DFT results

According to SevenNet-l3i5 (machine-learned potential), Y₂Fe₂AlSb (#38) has a formation energy from the elements of -0.4 eV atom⁻¹.
According to DFT-LDA, CuAsO (#62) has a formation energy from the elements of -0.5 eV atom⁻¹.
At the WC level, lacunar spinel V₄GaS₈ (#216) (remark: doubtful: it includes the strain energy of another functional's geometry) shows a formation energy from the elements of -1.1 eV atom⁻¹.
At the LAK level, Pd₂PSb₂Br (#4) (remark: doubtful: it includes the strain energy of another functional's geometry) shows a formation energy from the elements of -0.2 eV atom⁻¹.
According to MACE-MPA-0 (machine-learned potential), GaB₃As₄ (#160) has a formation energy from the elements of 0.1 eV atom⁻¹.
At the RPBE level, sodium hydride (NaH) (#225) shows a formation energy from the elements of -0.2 eV atom⁻¹. Experimentally, it has a formation enthalpy of -56 kJ/mol (298 K, calorimetry).
According to DFT (PBE), Ga₂AlNP₂ (#156) (remark: doubtful: it includes the strain energy of another functional's geometry) has a formation energy from the elements of -0.3 eV atom⁻¹.
According to DFT (PBE), ordered InP₀.₅Sb₀.₅ (#156) (remark: doubtful: it includes the strain energy of another functional's geometry) has a formation energy from the elements of -0.1 eV atom⁻¹.
At the rev-vdW-DF2 level, MoO2 (I41/amd) shows a formation energy from the elements of -1.8 eV atom⁻¹. In the lab, MoO2 (monoclinic, P21/c) shows a formation enthalpy of -590 kJ/mol, or -2.04 eV/atom (298 K).
According to DFT (PBEsol), InAlO₃ (#161) (remark: doubtful: it includes the strain energy of another functional's geometry) has a formation energy from the elements of -2.3 eV atom⁻¹.
At the DFT-LDA level, GaAlAsSb (R3m) shows a formation energy from the elements of -0.2 eV atom⁻¹.
According to DFT (PBEsol), Mg₃VN₃ (#63) has a formation energy from the elements of -0.9 eV atom⁻¹.
At the rev-vdW-DF2 level, Ag₅FCl₄ (#139) (remark: doubtful: it includes the strain energy of another functional's geometry) shows a formation energy from the elements of -0.6 eV atom⁻¹.
At the vdW-DF-C09 level, SrCaRu₂O₆ (#44) (remark: doubtful: it includes the strain energy of another functional's geometry) shows a formation energy from the elements of -2.1 eV atom⁻¹.
At the MACE-MPA-0 (machine-learned potential) level, Hf₂Mo₃N₅ (#139) shows a formation energy from the elements of -0.9 eV atom⁻¹.
According to rev-vdW-DF2, Pd2PBr (P-6m2) has a formation energy from the elements of 0.1 eV atom⁻¹.
At the PW91 level, Pt2CdZn (P4/mmm) shows a formation energy from the elements of -0.5 eV atom⁻¹.
According to PBE+D3(BJ), Pt2SSe3 (P2/m) has a formation energy from the elements of -0.4 eV atom⁻¹.
According to MACE-MPA-0 (machine-learned potential), ruthenium oxide (RuO₂) (#141) has a formation energy from the elements of -1.0 eV atom⁻¹. Experimentally, RuO2 (P42/mnm) has a formation enthalpy of -72.8 kcal/mol (298 K).
According to DFT (PBE), WTeSe₆ (#148) has a formation energy from the elements of 0.0 eV atom⁻¹.
At the DFT (PBE) level, La₃V₂B₃C₃ (#176) shows a formation energy from the elements of -0.3 eV atom⁻¹.
At the DFT (PBEsol) level, titanium orthosilicate (TiSiO₄) (#65) shows a formation energy from the elements of -2.9 eV atom⁻¹.
According to DFT (PBE), NiCu₂AuSn₂ (#107) has a formation energy from the elements of 0.0 eV atom⁻¹.
According to MACE-MPA-0 (machine-learned potential), A-site-ordered spinel CuGaCr₄S₈ has a formation energy from the elements of -0.7 eV atom⁻¹.